According to HSE06, Cs2Hg3Sn2S8 (space group P-1) has a calculated min. direct gap of 2.72 eV, a calculated energy gap including spin-orbit interaction of 2.63 eV and a calculated min. direct gap (incl. SOC) of 2.73 eV.
At the HSE06 level, Rb2LiNiF6 (space group I4/mmm) shows a calculated min. direct gap of 3.29 eV.
At the HSE06 level, C5H8N4O3 (space group P21) shows a calculated min. direct gap of 3.95 eV and a calculated energy gap including spin-orbit interaction of 3.47 eV.
At the HSE06 level, NaPuO(AsO4) (space group C2/c) shows a calculated min. direct gap of 2.87 eV.
According to HSE06, LiAg2CuBr4 (space group Pmn21) has a calculated min. direct gap of 2.74 eV and a calculated energy gap including spin-orbit interaction of 2.72 eV.
According to GW (G0W0@r2SCAN), BaBi2O4 (space group C2/m) has a calculated min. direct gap of 4.21 eV, a Z(VBM) of 0.76, a renormalisation factor Z at the conduction-band minimum of 0.81, a calculated energy gap including spin-orbit interaction of 4.02 eV and a calculated min. direct gap (incl. SOC) of 4.05 eV.
At the HSE06 level, La2SbO5F (space group P21/c) shows a calculated min. direct gap of 5.72 eV, a calculated energy gap including spin-orbit interaction of 5.64 eV and a calculated min. direct gap (incl. SOC) of 5.71 eV.
At the HSE06 level, C12H11CuIN3S2 (space group P-1) shows a calculated min. direct gap of 2.78 eV, a calculated energy gap including spin-orbit interaction of 2.71 eV and a calculated min. direct gap (incl. SOC) of 2.73 eV.
According to r2SCAN+rVV10, TlZnPuTe3 (space group Cmcm) has a calculated min. direct gap of 0.70 eV and a calculated energy gap including spin-orbit interaction of 0.39 eV.
According to HSE06, RbTlF4 (space group Pbcm) has a calculated min. direct gap of 4.64 eV, a calculated energy gap including spin-orbit interaction of 4.52 eV and a calculated min. direct gap (incl. SOC) of 4.62 eV.
According to r²SCAN, Na2AgNpO6 (space group C2/m) (remark: Its Ag is formally divalent, but has no moment here. Opposed spins weren't tried, and may lie lower and have a far wider gap, so this state and its values may be false) has a calculated min. direct gap of 0.83 eV and a calculated energy gap including spin-orbit interaction of 0.56 eV.
According to r²SCAN, KTlBe2F8 (space group C2/m) has a calculated min. direct gap of 3.75 eV and a calculated energy gap including spin-orbit interaction of 3.70 eV.